With r²SCAN, we obtain for a complex of a zirconium atom occupying a lanthanum lattice site and an aluminum atom occupying a lanthanum lattice site in hexagonal lanthanum oxide (q = +1) (remark: such values missed their lab check, which had only other elements) an initial-state La 3d ΔBE referenced to the defect-free host (1 atom, distance to defect center 3.1 Å, algebraic minimum over 2 nonequivalent sites at that distance) of 0.33 eV, an initial-state La 3d core-level binding energy shift relative to the pristine crystal for an atom 3.1 Å from the defect center (higher value of 2 inequivalent site types at that distance) of 0.39 eV, a La 3d EB(defective) − EB(pristine) in the initial-state picture for an atom 4.2 Å from the defect centre of 0.35 eV and a La 3d EB(defective) − EB(pristine) in the initial-state picture for an atom 4.9 Å from the defect centre of 0.36 eV.